Calculated properties

According to PBEsol, ZrWO5 [Pm] has a cell volume per atom of 13.7 A^3/atom. At the HSE06@PBE level, rocksalt NaI shows a calculated minimum direct energy gap of 4.575 eV. When it is measured, the band gap is 5.9 eV (300 K, Tl-activated scintillator).